DFT results

hexagonal lanthanum oxide in P$\bar{3}$m1, trigonal, yttrium incorporated on the lanthanum sublattice, charge +1, spin 1/2, about C1 symmetry by PBEsol on HSE06 geometries -> total spin-up minus spin-down population of the La atoms -0.01 electrons, total spin-up minus spin-down population of the O atoms 1.02 electrons, total spin-up minus spin-down population of the Y atoms 0.00 electrons